DFT results

[DFT (r2SCAN)] KY2Pt6 (P-3m1): surface energy of the lowest termination of the easiest face = 0.30 J/m², work function of the lowest termination of the easiest face = 1.52 eV
[DFT (r2SCAN)] Sr₃Hf₄N₇ (P2₁/m, no. 11): surface energy of the lowest termination of the easiest face = 0.87 J/m²
[DFT (r2SCAN)] Hf₃SiB₄ (P6̄m2, no. 187), element: Si: surface energy of the lowest termination of the easiest face = 2.67 J/m², work function of the lowest termination of the easiest face = 5.00 eV, share of Si in the easiest face as seen from above = 81 %